pristine rhodium (111) substrate, surface Rh atom (bonded to 9 Rh, and to I and Ti of the adsorbate; 0.1 Å above the adsorbate-free surface's top heavy atom; one of 3 alike) beside reacted TiI4 (split into I3Ti (on Rh) and I (on Rh)), adsorption density 1.01 nm⁻² by PBEsol ΔSCF on r2SCAN+rVV10 geometries (remark: its lab check passed, but had no case like this; other products may be lower) → Rh 3d5/2 BE (vs. E_F, one-point calibration to experiment) 306.94 eV, Rh 3d5/2 CLS relative to the substrate component -0.27 eV